First-principles data

ZrPdAu2 in Pmmn by r²SCAN -> cell volume per atom 17.5 A^3/atom
Ti₅Co₆Ni in Immm by r²SCAN -> Ti 3d contribution to N(EF) in states per eV per Ti atom 0.54, Co 3d contribution to N(EF) in states per eV per Co atom 0.29, Ni 3d contribution to N(EF) in states per eV per Ni atom 0.90
RbYPuCl6 in P-31c by r2SCAN+U -> 4p orbital population per Rb atom (occupied states) 6.0, occupied Rb 4p band center relative to the valence band maximum -12.90 eV, 4d orbital population per Y atom (occupied states) 1.3, occupied Y 4d band center relative to the valence band maximum -6.14 eV, 6d orbital population per Pu atom (occupied states) 0.9, occupied Pu 6d band center relative to the valence band maximum -5.98 eV
Zr₄CoN₂ in Cmcm by r²SCAN -> Vzz(Co) 7.09 ×10²¹ V/m², Co quadrupolar asymmetry parameter ηQ 0.74, magnitude of the Co quadrupole coupling constant 72.0 MHz, maximum cobalt nuclear quadrupole resonance (NQR) frequency 14.5 MHz, Vzz(N) -0.35 ×10²¹ V/m², N quadrupolar asymmetry parameter ηQ 0.09
Ba₂CaCr₂O₆ in I4/mmm by r2SCAN+U -> mean Bader charge on barium atoms 1.52 e, mean Bader charge on calcium atoms 1.59 e, mean Bader charge on chromium atoms 1.76 e, mean Bader charge on oxygen atoms -1.36 e
C₁₄H₂₆NiO₆ in P1̄ by r2SCAN+rVV10 shifted to the HSE06 gap -> direct absorption onset at α = 1 μm⁻¹ 4.45 eV, theoretical absorption onset relative to the band gap 0.34 eV, direct absorption onset at α = 10 μm⁻¹ 4.83 eV, coefficient of direct absorption for 589 nm light 0.00 per μm, ideal solar cell efficiency for a 0.5 μm thick absorber with direct absorption only 0.0 %
Cs₄UBr₇ in C2/m by r2SCAN+U -> formation energy per atom -1.95 eV per atom
RbK₂Ag₃Bi₂ in R3̄m by r2SCAN+rVV10 -> shear modulus G 12.3 GPa, Young's modulus E 31.1 GPa, ν 0.27, density 5.92 g/cm3, bulk modulus of elasticity 22.1 GPa, AU 0.66
Pd₄ZnAl₃ in R3̄m by r²SCAN -> CIE 1976 lightness 84, CIELAB a* 5, yellowness (b*) 48, CIELAB chroma C* 48
C₁₂H₂₂O₄Pb in P1̄ by r2SCAN+rVV10 -> minimum H–C interatomic distance 1.09 Å, minimum C–O interatomic distance 1.26 Å, minimum Pb–O interatomic distance 2.41 Å
CsIn2PuI6 in P1 by r2SCAN+U -> depth of the opposite-spin VBM below the overall VBM 0.04 eV, width of the fully spin-polarized energy window above the CBM 1.74 eV
KAgSe in P6₃/mmc by r2SCAN+rVV10 shifted to the HSE06 gap -> theoretical absorption onset relative to the band gap 0.01 eV, direct absorption onset at α = 10 μm⁻¹ 2.21 eV, coefficient of direct absorption for 589 nm light 8.7 per μm, ideal solar cell efficiency for a 0.5 μm thick absorber with direct absorption only 32.7 %